Crystal & Space group & System & Method & Result \\
\hline
MoP2 & C2/m & pressurized to 12 GPa & r2SCAN & lowest optical phonon at the zone centre (negative if imaginary) 195.1 cm⁻¹ \\
Ca2SCl2 & R-3m & - & PET-OMat-S+D3(BJ) (machine-learned potential) & lowest optical phonon at the zone centre (negative if imaginary) 91.77 cm⁻¹; mean lattice thermal conductivity at 300 K 5.604 W/(m K); lattice thermal conductivity across the c axis at 300 K 7.663 W/(m K); lattice thermal conductivity along the c axis at 300 K 1.484 W/(m K); mean lattice thermal conductivity at 300 K with a single isotope of each element 5.721 W/(m K) \\
Ba2LaS3 & P-3m1 & - & HSE06 & lowest optical phonon at the zone centre (negative if imaginary) 74.03 cm⁻¹ \\
Hg2SeTe & R3m & ε_biax = +4.5% in the (11-20) plane, all other strains zero & r2SCAN & lowest optical phonon at the zone centre (negative if imaginary) 17.61 cm⁻¹ \\